DFT results

compound  method  remark  ΔG_r at 298 K and 1 bar [kJ/mol]
the gas-phase reaction [In(SiH3)3]2 → 2 In(SiH3)3  ωB97M-V//PBE0-D3(BJ)  not checked against measurements  16